formula & system & functional & remark & Rice-Wang change in cleavage work per impurity atom (negative when embrittling), impurity left on the Ir side of the cleaved interface [eV] \\
\hline
Ru at the coincidence interface of Ir(111) with N-terminated WC-type TaN(0001) & one solute atom per 1.02 nm², matched at 16:13 surface cells, rotated by 13.9°, TaN strained by 2.7% and 2.7% & DFT-PBEsol & the same calculation in r2SCAN missed its lab check; an idealized interface, with no sites tried inside the TaN; the fracture surfaces are metastable & 0.00 \\